compound; symmetry; case; functional; remark; calculated band gap [eV]
Ba₃STeSe; P2/c; (2+2) SL; TASK; -; 3.1
FeCoGaGe; P4/nmm; 1 + 1 superlattice; LDA; -; 0.0
SrCdSb₂; P4/nmm; -; HSE06; -; 0.0
Hf3Zr3Ge2N; P31m; 1 + 1 superlattice; HSE06; -; 0.0
In2AsP; P4/mmm; 3 + 3 superlattice; PBEsol; -; 0.0
EuHCl (europium hydride chloride); P4/nmm; -; WC; doubtful: the gap is so narrow that the bands may be crossed or inverted; 0.1
YPtSiGe; C2/m; 2 + 2 superlattice; OFR2; -; 0.0
Hg₄SeTe₃; P3m1; -; AK13; -; 0.0
BaEuZn₄Si₃Ge; Cm; (2+2) SL; PBEsol; -; 0.0
MgGeSbAs; I212121; 1 + 1 superlattice; LC-ωPBE; -; 5.0
Mo₃WTe₄Se₄; Pm; -; HSE06+D3; -; 1.3
Ta₂Zn₃Pt₃; Pmm2; (1+1) SL; HISS; -; 0.0